Calculated properties

formula & symmetry & system & functional & remark & mass-weighted displacement ΔQ between the charge states (0/-1) [amu^½ Å] & largest displacement of an atom between the charge states (0/-1) [Å] \\
\hline
4H-SiC & P63mc & defect pair of B substituting for C and Mg substituting for Si, hk configuration, Si(h) and C(k) sites, total magnetic moment 1 μ_B for q = 0 and 0 μ_B for q = -1 & hybrid DFT (HSE06) & one charge is never the lowest (negative U) & 0.77 & 0.08 \\